Q: What does r2SCAN give for Li2HgSnTe4 (lithium mercury tin telluride) (I-42m, #121)?
A: The net magnetic moment μ is 0.00 μ_B/atom.